A Zn atom (bonded to 3 O and 1 H; to 4 O without the defect; 2.03 Å from the defect) at an O vacancy holding one H (charge +1; as H on metal; the missing O was bonded to 1 Ga and 3 Zn; nearest metals Ga at 1.8 Å, Zn at 2.0 Å, Zn at 2.3 Å, Zn at 2.8 Å and Ga at 3.4 Å) in amorphous In-Ga-Zn oxide (In:Ga:Zn = 1:3:6) was studied in HSE06 on r2SCAN geometries (remark: such values missed their lab check; a learned potential made the glass), where its ⁶⁷Zn quadrupole coupling C_Q (eQV_zz/h) equals 37.8 MHz.
a single Zn adatom at a close-packed step of fcc Co(100) was studied in transition-state theory on RPBE (remark: the same calculation in r2SCAN+rVV10 missed its lab check on barriers), where its periphery-diffusion hopping rate per path along the foot of the step at 25 °C equals 3.8e+08 s⁻¹, its periphery-diffusion hopping rate per path along the foot of the step at 100 °C equals 2.3e+09 s⁻¹, its periphery-diffusion hopping rate per path along the foot of the step at 250 °C equals 1.8e+10 s⁻¹ and its periphery-diffusion hopping rate per path along the foot of the step at 400 °C equals 5.6e+10 s⁻¹.
the dissociation of [Au(C₃H₃O₄)(OH)(H₂O)₂]⁺ into [Au(C₃H₂O₄)(OH)(H₂O)], H₂O and H⁺ in water (ligand, in any protonation state: malonate) was studied in DLPNO-CCSD(T)/CBS//B3LYP-D4 plus ωB97M-V/SMD solvation with no outer waters and a literature proton hydration energy (remark: the same calculation in ωB97M-V/SMD missed its lab check; the method's mean absolute error on like measurements is 4.4 log units), where its pKa (25 °C) equals -7.4.
A substitutional cobalt dopant in diamond-cubic Ge in Fd3̄m (neutral, 1 unpaired electron) was studied in HSE06 (remark: from a small supercell, whose images affect the defect strongly), where its on-site force constant of Co along the softest direction equals 9.1 eV/Å², its on-site force constant of Co along the intermediate principal axis equals 9.1 eV/Å² and its on-site IFC of Co (stiffest axis) equals 11.2 eV/Å².
Within ωB97X-D3(BJ), gaseous Ru(CO)2(tBu-dad) (name: dicarbonyl(1,4-di-tert-butyl-1,4-diazabutadiene)ruthenium) (remark: a ground state's spin is unsure) is found to have a Hirshfeld charge of the ruthenium atom of 0.34 e, a Hirshfeld fragment charge of each CO ligand of -0.09 e, a Hirshfeld charge on the 1,4-di-tert-butyl-1,4-diazabutadiene ligand of -0.14 e, a Hirshfeld spin density on Ru of 1.00, a spin population of each coordinated CO from Hirshfeld analysis of 0.04 and a Hirshfeld spin population on the 1,4-di-tert-butyl-1,4-diazabutadiene ligand of 0.92.
Within optB88-vdW//rev-vdW-DF2, bond cleavage in AlH(CH₃)₂* yielding Al(CH₃)₂* and H* on the Al/Ni-terminated (110) facet of NiAl decorated with Ni adatoms at 22.4 nm⁻² (0.94 nm² cell) (remark: the same calculation in rev-vdW-DF2 missed its lab check on clean surfaces' barriers; the surface itself rearranges; the program warned about an electronic state; the layer rearranges into a higher form than its reference, and a lower one may exist; an adsorbed state may be short-lived; it may split as it lands) is found to have an activation energy from the adsorbed reactant of 0.28 eV.
a terminal O atom attached to only one Si near the a-SiO₂/monolayer MoS₂ heterointerface (2.4 Å into the amorphous SiO2 from interface 2) was studied in TASK (remark: one site in one model; the same calculation in HSE06 missed its lab check), where its Fermi level at the 0/-1 charge-state crossover, relative to the monolayer MoS₂ VBM equals 0.26 eV.
Within LDA, tetragonal (P42/nmc) Hf0.5Zr0.5O2 with Tb on 18.8% of the cation sites and compensating vacancies on 4.69% of the O sites (stress-free, one quasi-random Hf13Zr13Tb6O61 cell) (remark: not checked against measurements; the tetragonal cell is distorted, and is tetragonal only on average; nearer to cubic than to tetragonal) is found to have an average high-frequency dielectric constant ε∞ of 5.18.